| crystal | functional | remark | result |
|---|---|---|---|
| Pnma ZrPtGe(100) on P-6m2 WN(10-12) | r2SCAN+rVV10 | the work of separation and contact potential missed their lab checks | Φ(ZrPtGe) − Φ(WN) -1.13 eV |
| tetragonal Pt₂Si(112) on a tetragonal Pd₄Se(100) substrate | r2SCAN+rVV10 | the work of separation and contact potential missed their lab checks | Φ(Pt₂Si) − Φ(Pd₄Se) 0.33 eV |
| tetragonal TaO₂(100) on a tetragonal TiSb₂(110) substrate | r2SCAN+rVV10 | the work of separation and contact potential missed their lab checks | Φ(TaO₂) − Φ(TiSb₂) -0.08 eV |
| face-centered cubic Al(111) on a cubic LaNi₂(111) substrate | r2SCAN+rVV10 | - | Φ(Al) − Φ(LaNi₂) 0.99 eV |
| tetragonal V₈N(100) on a body-centered cubic W(100) substrate | r2SCAN+rVV10 | the work of separation and contact potential missed their lab checks | Φ(V₈N) − Φ(W) -0.76 eV |
| 3C-Ag(100) on an orthorhombic PtGe₂(101) substrate | r2SCAN+rVV10 | the work of separation and contact potential missed their lab checks | Φ(Ag) − Φ(PtGe₂) -0.22 eV |
| C49 ZrSi₂(010) on a simple cubic Po(100) substrate | r2SCAN+rVV10 | the work of separation and contact potential missed their lab checks | Φ(ZrSi₂) − Φ(Po) -0.50 eV |
| Pm-3m CuAu3(111) on C2/c Pd5B2(100) | r2SCAN+rVV10 | the work of separation missed its lab check | Φ(CuAu₃) − Φ(Pd₅B₂) 0.24 eV |
| face-centered cubic Pt(100) on a hexagonal Nb₃Te₄(101̄0) substrate | r2SCAN+rVV10 | the work of separation missed its lab check | Φ(Pt) − Φ(Nb₃Te₄) 1.11 eV |
| P63/mmc AuSn(10-11) on Im-3m Nb(100) | r2SCAN+rVV10 | the work of separation and contact potential missed their lab checks | Φ(AuSn) − Φ(Nb) 0.69 eV |
| hexagonal MnSb(101̄0) on a tetragonal Pd₄Se(100) substrate | r2SCAN+rVV10 | the work of separation and contact potential missed their lab checks | Φ(MnSb) − Φ(Pd₄Se) -0.33 eV |
| cubic YPt₃(100) on a hexagonal HfB₂(101̄1) substrate | r2SCAN+rVV10 | the work of separation and contact potential missed their lab checks | Φ(YPt₃) − Φ(HfB₂) 0.80 eV |